We ran ωB97X-D3(BJ) on gaseous nOctSH⁺ (doublet, cation of: 1-octanethiol) and found that its length of the shortest C-H bond is 1.100 Å, its longest C–H bond length is 1.189 Å, its smallest carbon-carbon bond distance is 1.514 Å, its largest bonded C–C distance is 1.533 Å, its C–S bond length is 1.800 Å and its S–H bond length is 1.350 Å.
When the reaction SiH3Cl(g) → SiH2Cl* + H* (dissociative adsorption) at the two atoms of one dimer (bare Ge and bare Ge) on Ge(001)-(2×1) with all other surface sites capped by H (A = 2.56 nm² per surface cell) is calculated with HSE06-D3(BJ)//r²SCAN+rVV10 with a ωB97M-V cluster correction (remark: not checked against measurements), the adsorption energy prior to reaction, negative for binding is -0.52 eV and the reaction energy from separated reactants to product is -1.84 eV.